Computed values

NbVSe4 [Pm, #6], on the lattice of NbMoSe4
functional: PBEsol+SOC
net magnetic moment: 0.25 μB per atom

MgMnCu4Cd2 [P4/mmm, #123]
functional: SCAN
net magnetic moment: 0.00 μB per atom

CrPt4 [P-1]
functional: BEEF-vdW
net magnetic moment: 0.00 μB per atom

OsHBr2Cl4 [C2/m, #12]
functional: TASK
net magnetic moment: 0.38 μB per atom

Mn2V3AlS8 [R-3m, #166], on the lattice of Mn2Cr3AlS8
functional: r2SCAN
net magnetic moment: 0.29 μB per atom

Ca2MnI6 [P-31m, #162], at 0.5 GPa
functional: CAM-B3LYP
net magnetic moment: 0.56 μB per atom

CsTiI3 [P6_3/mmc, #194], -1% biaxial strain in the (10-10) plane
functional: MS-PBEl
net magnetic moment: 0.40 μB per atom

Li2CoCrO4 [C2/m, #12], +1.5% uniaxial strain along [001]
functional: PBEsol
net magnetic moment: 0.00 μB per atom

Sm6O6TeS2 [P-31m, #162]
functional: HSE06
net magnetic moment: 2.00 μB per atom

Hf5Mn4Cu [P4/mmm, #123], +2.4% uniaxial strain along [110], other dimensions held
functional: HSEsol
net magnetic moment: 0.49 μB per atom

MnPtNi2 [P4/mmm, #123]
functional: v2-sregTM
net magnetic moment: 1.25 μB per atom

Np2Te5 [P4_2/nmc, #137]
functional: HSE06
remark: doubtful: the k-mesh, or the interpolation on it, may be too coarse
net magnetic moment: 1.00 μB per atom

Mn5Fe2Co3 [P4/mmm, #123], +2% biaxial strain in the (100) plane
functional: SOGGA
net magnetic moment: 1.80 μB per atom

ZnMn2TiO6 [R3, #146], -0.75% biaxial strain in the (0001) plane
functional: rMS-RPBEl
net magnetic moment: 0.20 μB per atom

Fe13Ga3 [Amm2, #38], at 10 GPa
functional: PBEsol+SOC
net magnetic moment: 1.77 μB per atom

MnFe8Pd3 [Pmmm, #47]
functional: PBEsol
net magnetic moment: 2.19 μB per atom

Co3Ni4 [C2/m, #12]
functional: r2SCAN
net magnetic moment: 1.20 μB per atom

Ag2MnGeS4 [I-4, #82], spins up-up-down
functional: HSE06
net magnetic moment: 0.21 μB per atom

CaCrCoC2 [I-4m2, #119]
functional: r2SCAN
net magnetic moment: 0.28 μB per atom

Y2Mn3CoGa4 [P-4m2, #115]
functional: PBEsol
remark: not the ground state
net magnetic moment: 0.74 μB per atom

Ni4SnSiO8 [F-43m, #216], spins parallel
functional: PBEsol+SOC
net magnetic moment: 0.57 μB per atom

Mn2CuGa [P4/mmm]
functional: PBEsol
net magnetic moment: 1.38 μB per atom

CrPt [Pmma, #51], -2% biaxial strain in the (001) plane
functional: BEEF-vdW
net magnetic moment: 0.00 μB per atom

vanadium(IV) telluride [P-6m2, #187]
functional: PBEsol+SOC
net magnetic moment: 0.31 μB per atom